We ran PET-OMat-S (machine-learned potential) on SrNiGe3 (I4mm, no. 107) and found that its lowest optical-branch frequency at the BZ center (negative for an imaginary mode) is 98.28 cm-1.
We ran rVV10 on C4H3BrN2 (P21/c, no. 14) and found that its lowest optical-branch frequency at the BZ center (negative for an imaginary mode) is 24.18 cm-1.